formula  symmetry  system  theory  remark  result
HfZrO4  Pc  Ta on Hf's site next to a vacancy of Zr, polar orthorhombic phase, Hf and Zr in alternate (001) planes, charge -1, atom: Zr with 6 O at 2.00 to 2.27 Å, 3.8 Å from the defect  r2SCAN ΔSCF  such values missed their lab check, which had only other elements  Zr 3d core-electron binding energy shift (ΔCEBE) relative to the pristine lattice -0.05 eV; Zr 3d initial-state CLS vs. defect-free bulk -0.05 eV; final-state term of the Zr 3d CLS (referenced to the defect-free bulk) 0.00 eV
HfOF₂ in amorphous form  -  reaction Hf* + 4 F* + CO(g) → Hf vacancy + HfF4(CO)(g) at a top Hf atom (originally bonded to 6 F), 1.39 nm² supercell  r2SCAN+rVV10  not checked against measurements; one site of one small amorphous model  overall reaction energy per removed atom 2.59 eV
cubic calcium difluoride  -  oxygen on the fluorine site, charge -1, Td symmetry, local vibrational mode: the only one, 3-fold degenerate  RPBE at r2SCAN's lattice  -  harmonic wavenumber 483 cm⁻¹
monoclinic hafnium(IV) oxide  P2₁/c, #14  nitrogen on the oxygen site neighboring tantalum on the hafnium site, at the O site with 4 Hf neighbors (average distance 2.20 Å), spin moment 1 μB in the +1 charge state and 0 μB in the 0 charge state, with the +1 charge state in a metastable structure  hybrid DFT (HSE06)  one charge is never the lowest (negative U)  mass-weighted structural difference ΔQ = (Σ mi ΔR_i²)^½ between charge states +1 and 0 3.18 amu^½ Å; max. atomic displacement, +1/0 0.15 angstrom